Computed values

Formula, Symmetry, Case, Theory, Remark, Result
dissociation of adsorbed SiF₂CH₃ into adsorbed CH₃ and SiF₂ on the Si-terminated NiSi₂(111) surface, -, -, rev-vdW-DF2, -, C-Si distance in the transition state (breaking bond) 2.15 Å; magnitude of the transition state's imaginary frequency (rigid slab) 239 cm-1; net Bader charge on the adsorbate in the transition state -0.20 e; zero-point correction to the forward barrier -0.04 eV
interstitial B segregated to the Al₃Sc(111)/α-quartz SiO₂(0001) interface with O termination of the SiO₂, -, "most stable site, one solute atom per 0.87 nm², matched at 3:4 surface cells, rotated by 30°, SiO2 strained by 1.7% and 1.7%", r²SCAN, "an idealized interface, with no sites tried inside the SiO2; the partner has distorted; a lower structure may exist", shortest B-Al distance from the solute 2.17 Å; shortest B-Sc distance from the solute 2.60 Å; Voronoi volume of the B solute 13.3 Å³
InSb (indium antimonide), -, "Si interstitial (Siᵢ), with the pure elements as reservoirs", rev-vdW-DF2 with HSE06 band edges, an unsure finite-size correction; a lower state may be missing; not checked against measurements, formation energy with Fermi level in mid gap 1.94 eV; most stable charge with Fermi level in mid gap 2 e
electron-induced dipolar dissociation of gaseous SnCl(NH₂)₃ into Cl⁻ and Sn(NH₂)₃⁺, -, -, CCSD(T)//ωB97X-D3(BJ), not checked against measurements; a structure keeps a stray imaginary mode, thermochemical threshold energy at 0 K 7.02 eV
zinc-blende SiGe, -, "C–vacancy complex (CSi–VSi), an ordered alloy, charge +1, spin 1/2, about Cs symmetry, nucleus: Si with 4 Ge at 2.39 to 2.44 Å, 5.63 Å from the atom with the most spin", HSE06, sensitive to the k-mesh; the isotropic part lacks core polarization, principal ²⁹Si hyperfine value (smallest in size) -12.5 MHz; principal ²⁹Si hyperfine value (middle in size) -12.6 MHz; principal ²⁹Si hyperfine value (largest in size) -20.5 MHz
β-silicon nitride, -, "Re incorporated on the Si sublattice (ReSi), net spin 1 μB at charge -4 and 2 μB at charge -5, in a metastable form at charge -5", r²SCAN, one charge is never the lowest (negative U); an unsure charge correction; one charge would lose its carrier to a band; such energies were too low in their lab check, vertical photoionization energy (electron release from charge -5) 0.71 eV; vertical emission energy if radiative (hole capture at charge -5) 4.28 eV
rock salt Al0.83Sc0.17N with Gd on 4.17% of the cation sites, -, "stress-free, one quasi-random Al38Sc8Gd2N48 cell", r²SCAN, not checked against measurements, lattice constant a 4.189 Å
hydrogen interstitial (H_i) in a-In-Ga-Zn-O with In:Ga:Zn = 2:2:1, -, "charge -1, with H bonded to In at 1.86 Å, In at 2.00 Å, and 2.58 Å from the nearest O", r²SCAN, a learned potential made the glass; this method's wavenumbers just missed their lab check, highest harmonic wavenumber of H 1542 cm-1; Bader charge of H -0.48 e
P substituting for Al at the Σ5 (310)[001] symmetric tilt grain boundary in L1_2-Al₃Sc, -, "substituting on the most open Al site, one solute atom per 1.06 nm²", r²SCAN, not checked against measurements, segregation energy from a substitutional site in bulk Al3Sc (negative if bound) -0.71 eV
amorphous InGaZnO₄ with a surface OH density of 6.9 nm⁻², -, "band of the bend of OH bonded to Ga and In (the 2nd highest in wavenumber of 3 such; one mode per cell), 1.2 nm² cell", GGA-PBEsol, "such values missed their lab check in r2SCAN+rVV10; one small patch, and a learned potential made the glass", harmonic wavenumber 923 cm-1
bare Si(001)-2×1 surface with one Sn atom buried just below the reaction site, -, "reaction PH3(g) → PH2* + H* (dissociative adsorption) at the two atoms of one dimer (bare Si and bare Si), 2.36 nm² cell", transition-state theory on RPBE//r²SCAN+rVV10, r2SCAN+rVV10 missed its lab check on barriers; the adsorbed state is at another site, "log10 of the rate constant of crossing the barrier in s⁻¹ (from the adsorbed state, 400 °C) 7.8; log10 of the rate constant of crossing the barrier in s⁻¹ (from the adsorbed state, 600 °C) 8.9; log10 of the rate constant of crossing the barrier in s⁻¹ (from the adsorbed state, 800 °C) 9.5; log10 of the rate constant of crossing the barrier in s⁻¹ (from the adsorbed state, 1000 °C) 10.0"
O(2×1)/Mo(110) with threefold-hollow adsorption at θ_O = 0.5, -, "surface Mo atom (bonded to O, H and 10 Mo, and to F of the adsorbate; 1.2 Å below the adsorbate-free surface's top heavy atom) beside reacted HF (split into F (on Mo) and H (on Mo)), coverage 0.89 per nm²", PBEsol ΔSCF on r²SCAN+rVV10 geometries, "its lab check passed, but had no case like this; other products may be lower", "core-level Mo 3d5/2 binding energy (from the Fermi level, calibrated to one measured line) 228.07 eV; core-level Mo 3d5/2 binding-energy shift (relative to the substrate's own line) 0.17 eV"
amorphous SiBCN with 8% H (modelled as Si28B24N54C8H10), -, one CO molecule, transition-state theory on rev-vdW-DF2 on r²SCAN+rVV10 geometries, "not checked against measurements; the glass is a bond-switching model; for the intact gas, which may also react with the glass; may be too low, as a cell with no path isn't counted; uncertain by an order of magnitude or more; a real film may be far more permeable", "log10 of the permeability in mol/(m s Pa) (dilute gas, 200 °C, median over 4 cells) -27.4; log10 of the permeability in mol/(m s Pa) (dilute gas, 400 °C, median over 4 cells) -23.9"
clean Si(001)-2x1, -, "neutral N atom on Si's site, 2.36 nm² cell", r²SCAN+rVV10, includes a rearrangement of the surface; the dopant has lost some of that site's bonds, mean length of the N atom's bonds to the host (in the second atomic layer) 1.82 Å
gas-phase electron-impact dissociative ionization e + NHCl₂ → NCl₂⁺ + H + 2e, -, -, B2GP-PLYP-D3(BJ)//ωB97X-D3(BJ), not checked against measurements, thermochemical threshold energy at 0 K 13.29 eV
bare Cu(111) surface, -, "Ta atom (bonded to 5 Cl, and to 2 Cu of the surface) of intact adsorbed TaCl5, coverage 1.14 per nm²", r²SCAN+rVV10, -, shortest bond length Ta-Cl 2.33 Å; longest bond length Ta-Cl 2.45 Å; shortest bond length Ta-Cu (to the surface) 2.55 Å; longest bond length Ta-Cu (to the surface) 2.97 Å; height above the adsorbate-free surface's top heavy atom 2.3 Å
two-atom system of uncharged O and I in free space, -, "lowest electronic state found, relative to the separate atoms", scalar-relativistic PBE0, not checked against measurements, interaction energy (0.5 Å apart) 854.3 eV; interaction energy (0.6 Å apart) 483.4 eV; interaction energy (0.7 Å apart) 291.0 eV; interaction energy (0.8 Å apart) 183.1 eV; interaction energy (0.9 Å apart) 116.1 eV; interaction energy (1 Å apart) 70.36 eV
a-SiO₂ with 1.4 free OH/nm², -, "top Si atom (originally bonded to 4 O) carrying 2 acac (the surface has 2 H on its O atoms), 1.45 nm² cell", r²SCAN+rVV10, "another bridge of the slab opens too; one patch of a glass that a learned potential made; the site is in a strained three-membered ring; the surface is metastable, as it has a lower form", Bader charge of the Si atom 3.36 e; total Bader charge of the ligands -1.64 e; outward displacement of the Si atom 1.83 Å; length of the Si atom's shortest bond to the surface 1.70 Å; number of the Si atom's remaining bonds to the surface 2
amorphous oxide with a metal composition of In:Ga:Zn = 2:1:1, -, "O atom (bonded to 1 In, 1 Ga and 1 Zn; 2.93 Å from the defect) at interstitial H (charge -1; as a hydroxyl; nearest metals Zn at 2.1 Å, Zn at 2.3 Å, Ga at 2.3 Å, In at 2.7 Å and In at 3.0 Å)", HSE06 on r²SCAN geometries, "such values missed their lab check; a learned potential made the glass; it may ionize in a larger cell; metals trap two of the electrons, and in HSE06 such forms are almost never as stable as charge +1", quadrupole coupling C_Q of ¹⁷O 5.34 MHz
Ga dangling bond (backed by three N) with added O near the interface of SiO2 on the polar faces of GaN, -, "0.6 Å into the GaN from interface 1, the Ga face, (0001), of GaN against SiO2", HISS, "one site in one model; the site was built around H, so may be tight; a lower structure may be missing; the passivant also bonds to other atoms; not checked against measurements", binding energy (positive if bound) relative to a free O atom (charge 0 before and after) 4.02 eV; binding energy (positive if bound) relative to a free O atom (charge -1 before and after) 6.83 eV; binding energy (positive if bound) relative to a free O atom (Fermi level at mid-gap of GaN) 3.29 eV; binding energy (positive if bound) relative to a free O atom (Fermi level at the CBM of GaN) 6.70 eV
amorphous In-Ga-Zn oxide (In:Ga:Zn = 3:2:1), -, "In atom (with a share of the trapped electrons; neighbours O at 2.09, 2.12, 2.15 and 2.50 Å; nearest metal In at 2.92 Å; 3.59 Å from the defect) at interstitial H (charge -1; as a hydroxyl; nearest metals Ga at 2.4 Å, In at 2.8 Å, In at 2.9 Å, In at 3.1 Å and Ga at 3.1 Å)", LAK ΔSCF on r²SCAN geometries, "not checked against measurements; a learned potential made the glass; metals trap two of the electrons, and in HSE06 such forms are almost never as stable as charge +1; includes a lasting rearrangement of the glass; without the cell's charged background, about 0.2 eV higher per unit of positive charge", core-level In 3d binding-energy shift (relative to its element's mean in the defect-free film) -0.82 eV
the reaction Ni(CH2CHCH2)(Cp)* + H* → Ni(CH2CHCH2)* + CpH* on Ni-terminated δ-Ni2Si(100) (axes b < a < c), -, -, RPBE//rev-vdW-DF2, this method puts whole depositions too far uphill, reaction energy (each species adsorbed separately) -0.67 eV
monoclinic hafnium oxide, "P2₁/c, No. 14", "B interstitial (Bᵢ), net spin 0 μB at charge +3 and 1 μB at charge +2, in a metastable form at charge +3", HISS, "one charge is never the lowest (negative U); from an extrapolated curve; such barriers missed their lab check, and real ones can be far lower", classical capture barrier from the configuration-coordinate curves (electron capture at charge +3) 0.00 eV; Marcus capture barrier (electron capture at charge +3) 0.01 eV
two-atom system of uncharged Li and O in free space, -, "lowest electronic state found, relative to the separate atoms", scalar-relativistic PBE0, not checked against measurements, interaction energy (0.25 Å apart) 396.9 eV; interaction energy (0.3 Å apart) 259.7 eV; interaction energy (0.35 Å apart) 175.8 eV; interaction energy (0.4 Å apart) 122.8 eV; interaction energy (0.45 Å apart) 88.58 eV; interaction energy (0.5 Å apart) 65.96 eV